Density: theory against experiment

NaTl2MoF6 (Fm-3m)
- calculated, hybrid DFT (HSE06): 6.447 g/cm³
- calculated, DFT (r2SCAN): 6.7 g/cm³
- calculated, DFT (PBE): 6.3 g/cm³
- measured: 6.45 g/cm³ (elpasolite, powder)

alpha-Ce2S3
- calculated, DFT (r2SCAN): 5.14 g/cm³
- measured: 4.95 g/cm³ (α, pycnometry)

NiCl2 (R-3m)
- calculated, hybrid DFT (HSE06): 3.07 g/cm³
- calculated, DFT (PBE): 3.05 g/cm³
- measured: 3.544 g/cm³
- measured: 3.55 g/cm³ (hexagonal, 298 K)
- measured: 3.51 g/cm³ (hexagonal)

NaAl(CO3)(OH)2 (Imma)
- calculated, DFT (LDA): 2.582 g/cm³
- calculated, hybrid DFT (HSE06): 2.43 g/cm³
- calculated, DFT (PBEsol): 2.47 g/cm³
- measured: 2.4 g/cm³ (dawsonite)
- measured: 2.44 g/cm³ (dawsonite, specific gravity)
- measured: 2.436 g/cm³ (dawsonite, single crystal, measured density)

ThNi2Si2 (I4/mmm)
- calculated, DFT (r2SCAN): 8.54 g/cm³
- calculated, DFT (PBEsol): 8.7 g/cm³
- calculated, DFT (PBE): 8.43 g/cm³
- measured: 8.49 g/cm³ (ThCr2Si2 type, X-ray density, X-ray diffraction)

CrSe (P63/mmc)
- calculated, DFT (PBEsol): 6.425 g/cm³
- measured: 6.1 g/cm³ (hexagonal, 298 K)

Li2PdF6 (P42/mnm)
- calculated, DFT (r2SCAN): 4.06 g/cm³
- calculated, r2SCAN0: 4.15 g/cm³
- calculated, r2SCAN+rVV10: 4.14 g/cm³
- measured: 4.02 g/cm³ (Na2SnF6 type, X-ray)
- measured: 4 g/cm³ (Na2SnF6 type, pycnometry)

Na5NdW4O16 (I41/a)
- calculated, DFT (r2SCAN): 5.45 g/cm³
- measured: 5.43 g/cm³ (tetragonal, from lattice constants)

Li2ThN2 (P-3)
- calculated, r2SCAN+rVV10: 7.03 g/cm³
- calculated, DFT (r2SCAN): 6.978 g/cm³
- measured: 6.98 g/cm³ (X-ray density)
- measured: 6.95 g/cm³ (X-ray density)

tetragonal SnP
- calculated, DFT (PBE): 5.468 g/cm³
- calculated, DFT (r2SCAN): 5.55 g/cm³
- calculated, DFT (PBEsol): 5.74 g/cm³
- measured: 5.68 g/cm³ (GeP type, tetragonal, high-pressure phase quenched to ambient, powder X-ray diffraction)

cubic elpasolite Rb2KVF6
- calculated, r2SCAN+U: 3.56 g/cm³
- calculated, DFT (PBEsol): 3.6 g/cm³
- measured: 3.59 g/cm³ (elpasolite, powder)

NbGe2 (P6222)
- calculated, DFT (PBEsol): 8.31 g/cm³
- calculated, DFT (r2SCAN): 8.15 g/cm³
- calculated, DFT (PBE): 8.017 g/cm³
- measured: 8.2 g/cm³ (CrSi2 type, x-ray density)
- measured: 8.295 g/cm³ (CrSi2 type, X-ray density)

YbMn2O5 (Pbam)
- calculated, r2SCAN+U: 7.03 g/cm³
- measured: 6.94 g/cm³ (X-ray)

ThSe (Fm-3m)
- calculated, DFT (r2SCAN): 9.84 g/cm³
- calculated, DFT (PBEsol): 10.2 g/cm³
- calculated, DFT (PBE): 9.84 g/cm³
- measured: 10.2 g/cm³ (NaCl type, X-ray density, X-ray diffraction)
- measured: 10.16 g/cm³ (NaCl type, X-ray density, X-ray diffraction)

SnBr2 (Pnma)
- calculated, r2SCAN+rVV10: 4.936 g/cm³
- calculated, vdW-DF-cx: 5.22 g/cm³
- calculated, rev-vdW-DF2: 5.04 g/cm³
- measured: 4.923 g/cm³
- measured: 4.92 g/cm³

YAsO4 (I41/amd)
- calculated, DFT (PBEsol): 5.759 g/cm³
- measured: 4.866 g/cm³ (chernovite, single crystal, calculated from X-ray cell)